Calculated properties

crystal, symmetry, system, theory, remark, result
TlHgKTe, #216, -, r2SCAN, -, unit-cell edge length a 8.174 angstrom
Ag₂MgBa₃, #123, "neutral silver on the magnesium site (Ag_Mg), 24-atom cell", HSE06, -, N(E) within ~0.4 eV of E_F 0.793 states/eV per atom
Al5P2As3, Imm2, -, WC, doubtful: it includes the strain energy of another functional's geometry, formation enthalpy -0.5 eV/atom
ordered Hf₀.₅Zr₁.₅N₂O, #38, -, MACE-MPA-0 (machine-learned potential), -, transverse elastic wave velocity in the polycrystal 2.317 km/s; Debye temperature from elastic wave velocities 298.0 K
Ga₂AuAgSe₄, #82, "gallium-site silicon (Si_Ga) (site 1 of 2), 1 in 10", PET-OMat-S (machine-learned potential), -, ΔE_sub 1.0 eV
Ga₂ZnBa₈, #12, -, r2SCAN, -, softest optical mode frequency at q = 0 (negative if unstable) 29.42 1/cm
GaZr₂N, #194, "zirconium-site lead (Pb_Zr), 1 in 16", HSE06, -, ΔE_sub 4.0 eV
SnAg₃Mg₄, #166, "neutral vacancy on the tin sublattice (V_Sn), 32-atom cell, from the pure elements", PBEsol, -, formation energy E_f 0.6 eV